MACE-MPA-0 (machine-learned potential) run on Ag3BiO4 (P-43m) finished: bulk elastic modulus = 62 GPa
GGA-PBEsol run on BaCuO2 (Cmmm, No. 65) finished: bulk elastic modulus = 103 GPa; vs measured: BaCuO2 (Im-3m): bulk modulus = 114 GPa
HSEsol run on Ca2CoPtN (P4/mmm, No. 123) finished: bulk elastic modulus = 101 GPa
GGA-PBEsol run on Mo2RuCo (P4/mmm) finished: bulk elastic modulus = 294 GPa